With rev-vdW-DF2, we obtain for Mo((CH3)3CN)2(N(CH3)2)2 adsorbed on Mo(110) precovered with 14.3 Zn per nm² (A = 1.75 nm²) a net atoms-in-molecules (AIM) charge of the adsorbate of -0.33 e, a ΔWF on adsorption of -1.18 eV and a top harmonic vibrational frequency of the adsorbed species of 3037 cm⁻¹.